We ran LDA on a neutral Si vacancy (next to 2 Ni, 4 Pt and 4 Si) in PtNiSi2 (space group P4mm) (32-atom cell) and found that its mean outward relaxation of the nearest neighbours around the defect is -0.050 Å and its greatest distance moved by any host atom is 0.199 Å.

When monoclinic ordered Mg0.75Zn0.25S (space group Cm) is calculated with PET-OMAD-S (machine-learned potential), the atomic volume is 22 A^3/atom.

When the (100) surface of CoNbO4 (space group C2/m) (17.3 Å film) is calculated with BLYP (remark: doubtful: the gap is so narrow that the bands may be crossed or inverted), the theoretical electronic band gap is 0.0 eV.

When V substituting for Nb in NbP2O7 (space group Pa-3) (1 in 4) is calculated with PBEsol (remark: doubtful), the substitutional energy is -0.5 eV.